Simulation summary

According to PET-OMat-S (machine-learned potential), Fe7 Si4 [P-6m2, #187] has a formation energy per atom of -0.27 eV atom⁻¹.
According to DFT-PBE, Sn2GePb [Pm] has a formation energy per atom of 0.13 eV atom⁻¹.
According to PET-OMAD-S (machine-learned potential), ordered Sb2Se1.5Te1.5 [C2, #5] has a formation energy per atom of -0.09 eV atom⁻¹.
According to LAK, Co1 Ni3 W8 [Pm-3m, #221] (remark: doubtful: it includes the strain energy of another functional's geometry) has a formation energy per atom of 0.91 eV atom⁻¹.
According to DFT (r2SCAN), Au1 Bi1 In1 Pd1 [F-43m, #216] has a formation energy per atom of 0.13 eV atom⁻¹.
According to DFT-PBEsol, WMoIrPt [Pmm2] has a formation energy per atom of -0.34 eV atom⁻¹.
According to DFT (r2SCAN), As2 In3 Sb1 [I-4m2, #119] has a formation energy per atom of -0.32 eV atom⁻¹.
At the SevenNet-0 (machine-learned potential) level, ordered Hf0.25Zr0.75Se2 [R-3m, #166] shows a formation energy per atom of -1.17 eV atom⁻¹.
According to DFT (r2SCAN), B2 Fe2 Zn1 [Cmmm, #65] (remark: doubtful: it includes the strain energy of another functional's geometry) has a formation energy per atom of -0.12 eV atom⁻¹.
At the DFT (LDA) level, Mo1 S4 Sn1 [P3m1, #156] (remark: doubtful: it includes the strain energy of another functional's geometry) shows a formation energy per atom of -0.55 eV atom⁻¹.
At the DFT (r2SCAN) level, Mo1 Ru4 Ta1 Ti2 [P4/mmm, #123] shows a formation energy per atom of -0.41 eV atom⁻¹.
According to PBE+U, Ge2 La1 Mn1 O7 [Cmme, #67] has a formation energy per atom of -2.54 eV atom⁻¹.